{"formula": "trirutile Ta2VO6", "case": "Ru replacing Ta (Ru_Ta), 1/8 substitution", "xc": "GGA-PBEsol", "remark": "not the ground state", "total magnetization of the cell [Bohr magnetons]": 9, "max. atomic spin moment ms [Bohr magnetons]": 1.719}
{"formula": "Ag2In2S3Te", "sg": "C2", "case": "As substituting for Te, 20% As", "xc": "PBEsol+SOC", "remark": "doubtful: the moment doesn't fit the electron count, so bands are partly filled on this k-mesh", "total magnetization of the cell [Bohr magnetons]": 0.753, "max. atomic spin moment ms [Bohr magnetons]": 0.175, "largest single-atom μ_orb (magnitude) [Bohr magnetons]": 0.008}
{"formula": "orthorhombic Li5NBr2", "sg": "Immm", "case": "neutral N on the Br site (N_Br), 40-atom host supercell", "xc": "r2SCAN+D3(BJ)-ATM", "total magnetization of the cell [Bohr magnetons]": 2, "max. atomic spin moment ms [Bohr magnetons]": 0.721}
{"formula": "CsGaS3", "sg": "P21/c", "case": "Sn substituting for Ga, 1 in 8", "xc": "r2SCAN+rVV10", "total magnetization of the cell [Bohr magnetons]": 1, "max. atomic spin moment ms [Bohr magnetons]": 0.188}
{"formula": "monoclinic UPd2S4", "sg": "C2/c", "case": "Se replacing S (Se_S), 1/16 substitution", "xc": "DFT-LDA", "remark": "doubtful: the moment doesn't fit the electron count, so bands are partly filled on this k-mesh", "total magnetization of the cell [Bohr magnetons]": 7.689, "max. atomic spin moment ms [Bohr magnetons]": 1.604}
{"formula": "rhombohedral RbTlS2O8", "sg": "R32", "case": "vanadium replacing S, 1/8 substitution", "xc": "HSE06 hybrid DFT", "total magnetization of the cell [Bohr magnetons]": 1}
{"formula": "monoclinic Ga3Al4As7", "sg": "Cm", "case": "neutral As vacancy (V_As) (site 6 of 7), 28-atom host supercell", "xc": "HSE06 hybrid DFT", "remark": "doubtful", "total magnetization of the cell [Bohr magnetons]": 0.000, "max. atomic spin moment ms [Bohr magnetons]": 0.000}
{"formula": "rhombohedral CsO3Br", "sg": "R3m", "case": "S replacing Br (S_Br), 1/9 substitution", "xc": "r2SCAN meta-GGA", "total magnetization of the cell [Bohr magnetons]": 1, "max. atomic spin moment ms [Bohr magnetons]": 0.142}
{"formula": "Ag3MnP2O8", "sg": "P-1", "case": "neutral O interstitial, 42-atom cell", "xc": "r2SCAN+rVV10", "remark": "doubtful: the run may have ended in a false, metastable or unconverged electronic or spin state", "total magnetization of the cell [Bohr magnetons]": 14}
{"formula": "cubic CoIn2O4", "sg": "Fd-3m", "case": "neutral In vacancy (V_In), 28-atom host supercell", "xc": "r2SCAN+rVV10", "total magnetization of the cell [Bohr magnetons]": 15, "max. atomic spin moment ms [Bohr magnetons]": 2.862}
{"formula": "tetragonal Ge3Si5", "sg": "P-4m2", "case": "neutral H interstitial defect (H_i), 32-atom host supercell", "xc": "GGA-PBEsol", "remark": "doubtful", "total magnetization of the cell [Bohr magnetons]": 0.255, "max. atomic spin moment ms [Bohr magnetons]": 0.037}
{"formula": "Zn2Si2P3As", "sg": "C2", "case": "Ge substituting for As, 1 in 4", "xc": "GGA-PBEsol", "remark": "doubtful", "total magnetization of the cell [Bohr magnetons]": 0.222, "max. atomic spin moment ms [Bohr magnetons]": 0.028}
{"formula": "TlZnCl3", "sg": "Cc", "case": "neutral Cl vacancy (site 3 of 3), 30-atom cell", "xc": "BEEF-vdW", "total magnetization of the cell [Bohr magnetons]": 0.999, "max. atomic spin moment ms [Bohr magnetons]": 0.149}
{"formula": "kesterite Cu2ZnSnSe4", "sg": "I-4", "case": "Cr replacing Sn (Cr_Sn), 12.5% Cr-doped", "xc": "r2SCAN+rVV10", "total magnetization of the cell [Bohr magnetons]": 2.007, "max. atomic spin moment ms [Bohr magnetons]": 2.926}
{"formula": "Sr2Bi2O5", "sg": "P21/m", "case": "Zr substituting for Bi (site 1 of 2), 1 in 8", "xc": "r2SCAN+D3(BJ)", "remark": "doubtful", "total magnetization of the cell [Bohr magnetons]": 0.334, "max. atomic spin moment ms [Bohr magnetons]": 0.009}
{"formula": "CuAlCl4", "sg": "Pna21", "case": "Te substituting for Cl (site 1 of 4), 1 in 16", "xc": "r2SCAN meta-GGA", "total magnetization of the cell [Bohr magnetons]": 1.002, "max. atomic spin moment ms [Bohr magnetons]": 0.388}
{"formula": "L12 Pt3In", "case": "Fe replacing In (Fe_In), 1/8 substitution", "xc": "vdW-DF2", "remark": "doubtful", "total magnetization of the cell [Bohr magnetons]": 5.013}
{"formula": "rhombohedral LaY3O6", "sg": "R3", "case": "neutral Li interstitial defect (Li_i), 30-atom host supercell", "xc": "OFR2", "total magnetization of the cell [Bohr magnetons]": 1, "max. atomic spin moment ms [Bohr magnetons]": 0.178}
{"formula": "WMo2Cr", "sg": "F-43m", "case": "Cu substituting for Cr, 1 in 8", "xc": "r2SCAN meta-GGA", "remark": "doubtful", "total magnetization of the cell [Bohr magnetons]": 0.089, "max. atomic spin moment ms [Bohr magnetons]": 0.014}
{"formula": "tetragonal ZrGeO4", "sg": "I4_1/a", "case": "Re replacing Ge (Re_Ge), 1/8 substitution", "xc": "r2SCAN+D3(BJ)", "total magnetization of the cell [Bohr magnetons]": 1, "max. atomic spin moment ms [Bohr magnetons]": 0.503}
{"formula": "tetragonal BaCu2O2", "sg": "I4_1/amd", "case": "Cs replacing Ba (Cs_Ba), 1/6 substitution", "xc": "SCAN+rVV10", "total magnetization of the cell [Bohr magnetons]": 0.999, "max. atomic spin moment ms [Bohr magnetons]": 0.151}
{"formula": "monoclinic Ag2CO3", "sg": "P2_1/m", "case": "Ni replacing Ag (Ni_Ag), 1/12 substitution", "xc": "DFT-LDA", "remark": "doubtful", "total magnetization of the cell [Bohr magnetons]": 0.000, "max. atomic spin moment ms [Bohr magnetons]": 0.000}
{"formula": "monoclinic Sb3O4Cl", "sg": "P2/c", "case": "neutral Cl vacancy (V_Cl), 32-atom host supercell", "xc": "r2SCAN meta-GGA", "total magnetization of the cell [Bohr magnetons]": 1}
{"formula": "BiTe2Br4", "sg": "P-1", "case": "I substituting for Te (site 2 of 2), 1 in 8", "xc": "MS-PBEl", "total magnetization of the cell [Bohr magnetons]": 0.999, "max. atomic spin moment ms [Bohr magnetons]": 0.255}
{"formula": "layered hexagonal MgMoN2", "case": "Mn replacing Mg (Mn_Mg), 12.5% Mn-doped", "xc": "GGA-PBEsol", "total magnetization of the cell [Bohr magnetons]": 5, "max. atomic spin moment ms [Bohr magnetons]": 3.898}
{"formula": "SrAsH", "sg": "R3m", "case": "neutral H vacancy, 48-atom cell", "xc": "r2SCAN+D3(BJ)-ATM", "remark": "doubtful", "total magnetization of the cell [Bohr magnetons]": 0.500, "max. atomic spin moment ms [Bohr magnetons]": 0.266}
{"formula": "Ba2LaTaO6", "sg": "C2/m", "case": "As substituting for O (4-fold site), 1 in 24", "xc": "r2SCAN meta-GGA", "total magnetization of the cell [Bohr magnetons]": 1, "max. atomic spin moment ms [Bohr magnetons]": 0.415}
{"formula": "hexagonal YInO3", "sg": "P6_3cm", "case": "W replacing Y (W_Y) (site 2 of 2), 1/6 substitution", "xc": "r2SCAN+SOC", "remark": "doubtful", "total magnetization of the cell [Bohr magnetons]": 1.892, "max. atomic spin moment ms [Bohr magnetons]": 1.507, "largest single-atom μ_orb (magnitude) [Bohr magnetons]": 0.388}
{"formula": "trigonal K2IrF6", "sg": "P-3m1", "case": "neutral He interstitial defect (He_i), 27-atom host supercell", "xc": "r2SCAN meta-GGA", "remark": "doubtful", "total magnetization of the cell [Bohr magnetons]": 3}
{"formula": "orthorhombic Mg2AsN3", "sg": "Cmc2_1", "case": "S replacing N (S_N) (next to 1 As), 1/24 substitution", "xc": "mBEEF", "total magnetization of the cell [Bohr magnetons]": 0.999, "max. atomic spin moment ms [Bohr magnetons]": 0.215}
{"formula": "InGaAlN3", "sg": "Cc", "case": "Si substituting for N (next to 1 Al, 2 Ga and 1 In), 16.7% Si", "xc": "r2SCAN meta-GGA", "remark": "doubtful: the moment doesn't fit the electron count, so bands are partly filled on this k-mesh", "total magnetization of the cell [Bohr magnetons]": 0.648, "max. atomic spin moment ms [Bohr magnetons]": 0.179}
{"formula": "monoclinic Cs4CdZnPb2", "sg": "C2/m", "case": "Ag replacing Cd (Ag_Cd), 1/4 substitution", "xc": "r2SCAN+rVV10", "total magnetization of the cell [Bohr magnetons]": 1, "max. atomic spin moment ms [Bohr magnetons]": 0.085}